Calculations on the point defect V_Si× (next to 5 Si and 5 W) in orthorhombic W3Ge2Si4 (No. 42) (pure-element reservoirs, 27-atom supercell) with rSCAN (remark: doubtful: it includes the strain energy of another functional's geometry) yield a defect formation enthalpy ΔHf of 2.5 eV.

Calculations on the point defect Va_S× (next to 3 Sc) in trigonal ScVS2Se2 (No. 156) (pure-element reservoirs, 24-atom supercell) with MACE-MPA-0 (machine-learned potential) (remark: doubtful: it includes the strain energy of another functional's geometry) yield a defect formation enthalpy ΔHf of 0.7 eV.

With DFT-PBEsol, we obtain for a neutral Si vacancy (next to 4 Sn) in Sn3Si2 (R-3m) (30-atom cell, Sn-rich) a defect formation enthalpy ΔHf of 0.7 eV.

Calculations on the point defect Al_i× in trigonal Ga2AlP3 (No. 156) (pure-element reservoirs, 24-atom supercell) with PET-OMat-S (machine-learned potential) yield a defect formation enthalpy ΔHf of 2.8 eV.

With PET-OMat-S (machine-learned potential), we obtain for the point defect V_Te× (site 3 of 3) in monoclinic HfSnTe3S (No. 6) (pure-element reservoirs, 24-atom supercell) (remark: doubtful: it includes the strain energy of another functional's geometry) a defect formation enthalpy ΔHf of 0.6 eV.

Calculations on the point defect H_i× in ε-InSe ((0001) biaxial strain ε = -2%, 32-atom cell, In-rich limit) with PBE+D3(BJ) yield a defect formation enthalpy ΔHf of 1.5 eV.

With DFT-PBE, we obtain for the point defect N_i× in monoclinic TiMoAl6 (No. 12) (pure-element reservoirs, 24-atom supercell) (remark: doubtful: it includes the strain energy of another functional's geometry) a defect formation enthalpy ΔHf of 0.1 eV.

Calculations on the point defect V_Al× in rhombohedral GaAlAsSb (No. 160) (biaxially strained by +0.8% in the (0001) plane (ordered-cell indices), supercell of 28 atoms, chemical potentials of the pure elements) with DFT (LDA) (remark: doubtful: it includes the strain energy of another functional's geometry) yield a defect formation enthalpy ΔHf of 3.4 eV.

Calculations on the point defect V_O× (next to 2 Ti) in orthorhombic Pb2ZrTiO6 (No. 38) (pure-element reservoirs, 30-atom supercell) with DFT-PBE yield a defect formation enthalpy ΔHf of 4.4 eV.

Calculations on the point defect V_Cs× in tetragonal Cs4LiFeBr8 (No. 123) (pure-element reservoirs, 28-atom supercell) with DFT-PBEsol yield a defect formation enthalpy ΔHf of 4.3 eV.

Calculations on the point defect V_Sc× in rhombohedral Sc2InAlN4 (No. 166) (pure-element reservoirs, 32-atom supercell) with DFT-PBEsol yield a defect formation enthalpy ΔHf of 9.0 eV.

With PET-OMAD-S (machine-learned potential), we obtain for the point defect V_N× (next to 5 Hf and 1 Ti) in tetragonal Hf2Ti3N5 (No. 139) (pure-element reservoirs, 50-atom supercell) a defect formation enthalpy ΔHf of 3.4 eV.

With SevenNet-0 (machine-learned potential), we obtain for a neutral O vacancy (next to 1 Hf and 2 Zr) in HfZrO4 (P21/c) (36-atom cell, from the pure elements) a defect formation enthalpy ΔHf of 6.3 eV.

Calculations on a neutral B vacancy (next to 3 N and 1 P) in B2NP (R3m) (28-atom cell, from the pure elements) with PET-OMat-S (machine-learned potential) yield a defect formation enthalpy ΔHf of 1.2 eV.

Calculations on a neutral Cs vacancy in Cs3Y3N2 (P-62m) (24-atom cell, from the pure elements) with DFT-PBE yield a defect formation enthalpy ΔHf of -0.3 eV.

With DFT-PBEsol, we obtain for the point defect V_Ta× in trigonal ZrTa2C3 (No. 164) (pure-element reservoirs, 24-atom supercell) a defect formation enthalpy ΔHf of 6.1 eV.

With DFT (LDA), we obtain for the point defect V_W× in hexagonal WTaS4 (No. 187) (pure-element reservoirs, 24-atom supercell) (remark: doubtful: it includes the strain energy of another functional's geometry) a defect formation enthalpy ΔHf of 6.4 eV.

With DFT-PBE, we obtain for a neutral Sc vacancy in Sc2AlN3 (I4/mmm) (30-atom cell, from the pure elements) a defect formation enthalpy ΔHf of 8.6 eV.

Calculations on the point defect Hf_i× in zinc blende HfC (Hf-rich case, periodic cell with 32 atoms) with MACE-MPA-0 (machine-learned potential) yield a defect formation enthalpy ΔHf of 0.7 eV.

With MS2, we obtain for a neutral Si-on-Mo antisite in A15 Mo3Si (Pm-3n) (32-atom cell, Mo-rich) (remark: doubtful: it includes the strain energy of another functional's geometry) a defect formation enthalpy ΔHf of 2.3 eV.

Calculations on the point defect V_Se× (site 1 of 4) in rhombohedral MgZn4SSe4 (No. 160) (pure-element reservoirs, 30-atom supercell) with DFT (r2SCAN) yield a defect formation enthalpy ΔHf of 4.0 eV.

With DFT (r2SCAN), we obtain for the point defect Ge_Pd× in monoclinic Pt3PdGe2Si2 (No. 6) (pure-element reservoirs, 32-atom supercell) (remark: doubtful: it includes the strain energy of another functional's geometry) a defect formation enthalpy ΔHf of 3.2 eV.

Calculations on the point defect Hf_i× in monoclinic HfZrS2Se2 (No. 6) (pure-element reservoirs, 24-atom supercell) with r²SCAN+D3(BJ) yield a defect formation enthalpy ΔHf of -1.3 eV.

With DFT-PBEsol, we obtain for the point defect V_Sb× in a sheet of Sb2Se2Te (pure-element reservoirs, 35-atom supercell) (remark: doubtful) a defect formation enthalpy ΔHf of 1.7 eV.